First-principles data

Within r2SCAN meta-GGA, the (10-11) surface of Fe2Ir3 (space group R-3m) (6.9 Å film) is found to have a density of states within about 0.2 eV of the Fermi level of 0.948 states/eV per atom, a spin polarisation near the Fermi level of -18.24 % and a largest spin moment on one atom of 3.294 μB. A S atom occupying a Te lattice site (S<sub>Te</sub>) (site 2 of 3) in PtPd<sub>2</sub>Te<sub>6</sub> (space group P-3m1) (substitution level 1/24) was studied in PBEsol+DMFT, where its largest lasting moment of a d shell in the paramagnet equals 0.044 μB and its largest instantaneous moment of a d shell equals 0.837 μB. TaPtAl (space group F-43m) was studied in PET-OMat-S (machine-learned potential), where its longitudinal speed of sound in a polycrystal equals 4.615 km/s, its transverse speed of sound in a polycrystal equals 2.384 km/s and its elastic Debye temperature equals 300.0 K. A Br atom occupying a Se lattice site (Br<sub>Se</sub>) in AlSeAt (space group C2/m) (substitution level 1/12) was studied in HSE06+D3(BJ), where its theoretical widest gap near the Fermi level equals 1.707 eV and its theoretical gap between filled and empty levels equals 0.000 eV. A P atom occupying a N lattice site (P<sub>N</sub>) in Zr<sub>3</sub>GaN<sub>2</sub> (space group P6<sub>3</sub>/mmc) (substitution level 1/12) was studied in DFT (PBEsol), where its substitution energy equals 2.4 eV. Within r2SCAN meta-GGA, a neutral P-site vacancy (V<sub>P</sub>) in CaCo<sub>4</sub>P<sub>2</sub> (space group P4<sub>2</sub>/mnm) (periodic cell with 28 atoms) is found to have a spin polarisation near the Fermi level of -35.37 % and a largest spin moment on one atom of 1.681 μB. A neutral Ag-site vacancy (V<sub>Ag</sub>) (16-fold site) in Pd<sub>7</sub>Ag<sub>6</sub> (space group R-3m) (52-site supercell, μ_Pd at the Pd-rich limit) was studied in PET-OMat-S (machine-learned potential), where its formation energy equals 1.4 eV. A Hg atom occupying an In lattice site (Hg<sub>In</sub>) in Cs<sub>2</sub>RbInI<sub>4</sub> (space group P2/m) (substitution level 1/4) was studied in mBEEF, where its net spin moment of the cell equals 1.006 μB and its largest spin moment on one atom equals 0.351 μB.